Simulation summary

Crystal	Space group	Theory	Distance to the next valence band [eV]
Tl2CuI3	Pnnm	r²SCAN+rVV10	0.00
tetragonal SbPCl4F6	P4/n, No. 85	r²SCAN+rVV10	0.00
monoclinic (NH4)3P3O6N3H3·H2O	P2_1, No. 4	r²SCAN+rVV10	0.00
monoclinic AuK4BrCl2	P2/m, No. 10	r²SCAN+rVV10	0.96
monoclinic TaO2	P2_1/c, No. 14	r²SCAN	0.38
tetragonal InCs4SbCl12	P4/mmm, No. 123	r²SCAN+rVV10	0.10
orthorhombic SnMgBaS4	Fdd2, No. 43	r²SCAN+rVV10	0.00
rhombohedral CaSrTe2	R-3m, No. 166	r²SCAN+rVV10	0.00